Calculated properties

With DFT-PBE, we obtain for a (100)-cut slab of HfO₂ (hafnium oxide) (approximately 8 Å thick, with Se on the outermost O sites) a valence band maximum below the vacuum level of 5.64 eV.
With DFT-r2SCAN, we obtain for oxygen substituting for carbon (O_C) in V₃CN₂ in P3̄m1 (substituted fraction x = 1/4) (remark: doubtful: it includes the strain energy of another functional's geometry) a substitutional energy of -3.08 eV.